First-principles data

Within DFT-r2SCAN, an O atom (bonded to 2 In and 1 Zn at 1.91 to 2.08 Å) in underdense amorphous InGaZnO4 of density 5.53 g/cm³ (defect-free, quenched sample 2) (remark: such values missed their lab check; a learned potential made the glass) is found to have an electric quadrupole coupling constant C_Q of the O-17 nucleus of 4.65 MHz and a quadrupolar asymmetry of 0.61.